Computed values

Q: What does rev-vdW-DF2 give for Ru(C2H5)Cp(CO)2 adsorbed on Ru(10-15) precovered with 4.1 C2H5 per nm² (1.69 nm² cell)?
A: The sum of net atomic Bader charges over the adsorbate is -0.98 e, the adsorbate-induced work function change is -0.31 eV and the highest-frequency harmonic mode of the adsorbate is 3162 cm⁻¹.